Simulation summary

YNi6As4 (P-6m2) by DFT-r2SCAN → small-sphere absorption in water over the 400–700 nm range 16 μm²/μm³, small-sphere absorption in water over the 700–1350 nm range 7.4 μm²/μm³